Ga$_{2}$NP in P$\bar{4}$m2, ε = -3.6% along [100], all other strain components zero / optB88-vdW / elastic strain energy: 14.70 meV per atom / uniaxial normal stress (compression negative): -8.489 GPa
SnSi$_{3}$ in R3m, biaxially strained by +1.5% in the (0001) plane, cell otherwise fixed / PET-OMAD-S (machine-learned potential) / elastic strain energy: 5.443 meV per atom / average in-plane stress (tensile positive): 2.378 GPa
GaInPAs in P$\bar{4}$m2, -2.4% (110) biaxial strain / DFT-PBE / elastic strain energy: 9.043 meV per atom / average in-plane stress (tensile positive): -2.482 GPa
SnGe$_{7}$Si$_{4}$ in P3m1, +2% (0001) biaxial strain / BLYP / elastic strain energy: 8.205 meV per atom / average in-plane stress (tensile positive): 2.498 GPa
Al$_{3}$In$_{4}$P$_{3}$As$_{4}$ in R3m, +1% (0001) biaxial strain / GFN1-xTB (tight binding) / elastic strain energy: 1.602 meV per atom / average in-plane stress (tensile positive): 1.026 GPa
Sn3Sb2 in Pn-3m, +2% biaxial strain in the (001) plane, other dimensions held / DFT-PBE / elastic strain energy: 6.146 meV per atom / average in-plane stress (tensile positive): 1.259 GPa
BiSbTe$_{2}$ in P3m1, -2.4% (0001) biaxial strain / PBE+D3(BJ) / elastic strain energy: 8.204 meV per atom / average in-plane stress (tensile positive): -1.721 GPa
MgGeN2 in P3m1, +6.75% shear strain between [1-100] and [0001] / PET-MAD-S 1.6+D3(BJ) (machine-learned potential) / elastic strain energy: 11.03 meV per atom / σ$_{shear}$: 4.340 GPa
Zn$_{2}$GeSiN$_{4}$ in P2$_{1}$, biaxially strained by +1% in the (001) plane, cell otherwise fixed / DFT (LDA) / elastic strain energy: 3.080 meV per atom / average in-plane stress (tensile positive): 4.815 GPa
InAlP2 in P-4m2, +0.8% biaxial strain in the (001) plane / DFT (LDA) / elastic strain energy: 0.969 meV per atom / average in-plane stress (tensile positive): 0.863 GPa
GeCSi$_{10}$ in Cm, +1.12% [010]/[001] shear strain / DFT-r2SCAN / elastic strain energy: 0.417 meV per atom / σ$_{shear}$: 0.643 GPa
Cs2Te3 in Cmc21, +1.5% shear strain between [100] and [010] / PET-OMAD-S (machine-learned potential) / elastic strain energy: 0.211 meV per atom / σ$_{shear}$: 0.105 GPa
GeSi$_{2}$O$_{6}$ in C222, -2.4% (001) biaxial strain / CHGNet 0.3.0 (machine-learned potential) / elastic strain energy: 5.386 meV per atom / average in-plane stress (tensile positive): -2.408 GPa
Al$_{4}$SrO$_{7}$ in C2/c, ε = -3.6% along [100], all other strain components zero / DFT-PBEsol / elastic strain energy: 10.06 meV per atom / uniaxial normal stress (compression negative): -6.574 GPa
PdRuGe in P4/nmm, -1.5% (001) biaxial strain / PET-OMat-S (machine-learned potential) / elastic strain energy: 2.715 meV per atom / average in-plane stress (tensile positive): -1.871 GPa
ZrHfCo$_{4}$Si$_{4}$ in C2/m, +2% (010) biaxial strain / MACE-MPA-0 (machine-learned potential) / elastic strain energy: 10.87 meV per atom / average in-plane stress (tensile positive): 6.113 GPa
CoFe$_{8}$Mn$_{3}$ in R32, uniaxial [1$\bar{1}$00] strain of -0.75% / MEAM (force field) / elastic strain energy: 0.184 meV per atom / uniaxial normal stress (compression negative): -0.649 GPa
Hf2Ta3C5 in R-3m, -1% uniaxial strain along [1-100] / PET-OMat-S (machine-learned potential) / elastic strain energy: 1.584 meV per atom / uniaxial normal stress (compression negative): -4.345 GPa
beta-AlLiH$_{4}$, uniaxial [001] strain of +1% / DFT-PBEsol / elastic strain energy: 0.071 meV per atom / uniaxial normal stress (compression negative): 0.541 GPa
B20 FeSi, biaxially strained by +2% in the (111) plane, cell otherwise fixed / TPSS / elastic strain energy: 15.08 meV per atom / average in-plane stress (tensile positive): 10.81 GPa
cubic AlLaO$_{3}$, +4.5% (111) biaxial strain / PET-MAD-S 1.6 (machine-learned potential) / elastic strain energy: 56.08 meV per atom / average in-plane stress (tensile positive): 17.09 GPa
BN in P63/mmc, +2.4% biaxial strain in the (0001) plane / rVV10 / elastic strain energy: 32.46 meV per atom / average in-plane stress (tensile positive): 22.30 GPa
K$_{2}$Te$_{3}$ in Pnma, +2.25% (001) biaxial strain / DFT-PBEsol / elastic strain energy: 2.527 meV per atom / average in-plane stress (tensile positive): 0.625 GPa
Ge$_{3}$Si$_{3}$N$_{8}$ in R3, -1.5% (0001) biaxial strain / MACE-MPA-0+D3(BJ) (machine-learned potential) / elastic strain energy: 7.405 meV per atom / average in-plane stress (tensile positive): -7.639 GPa
AlGaAsSb in R3m, biaxially strained by +2% in the (0001) plane, cell otherwise fixed / DFT-PBE / elastic strain energy: 8.486 meV per atom / average in-plane stress (tensile positive): 2.520 GPa
ZnMg$_{3}$O$_{4}$ in Pm$\bar{3}$m, -1.6% (001) biaxial strain / DFT-PBE / elastic strain energy: 4.868 meV per atom / average in-plane stress (tensile positive): -4.973 GPa
Ni$_{3}$PtGeSi$_{3}$ in Pm, +3% (010) biaxial strain / PET-MAD-S 1.6 (machine-learned potential) / elastic strain energy: 11.98 meV per atom / average in-plane stress (tensile positive): 4.839 GPa
Ba$_{6}$SiGeO$_{10}$ in I$\bar{4}$2m, +0.5% (110) biaxial strain / DFT-r2SCAN / elastic strain energy: 0.245 meV per atom / average in-plane stress (tensile positive): 0.691 GPa
Ge$_{2}$Si in I$\bar{4}$m2, +2% (110) biaxial strain / GFN1-xTB (tight binding) / elastic strain energy: 6.313 meV per atom / average in-plane stress (tensile positive): 2.083 GPa
MoZrTi$_{2}$C$_{4}$ in C2/m, +1.5% (001) biaxial strain / PET-OMat-S (machine-learned potential) / elastic strain energy: 7.986 meV per atom / average in-plane stress (tensile positive): 7.672 GPa
Sn$_{2}$CuAu in P$\bar{3}$m1, +3% (10$\bar{1}$0) biaxial strain / PET-MAD-S 1.6 (machine-learned potential) / elastic strain energy: 12.02 meV per atom / average in-plane stress (tensile positive): 3.051 GPa
BiNbLi$_{2}$O$_{6}$ in R3, +3% (0001) biaxial strain / MACE-MPA-0 (machine-learned potential) / elastic strain energy: 14.71 meV per atom / average in-plane stress (tensile positive): 6.064 GPa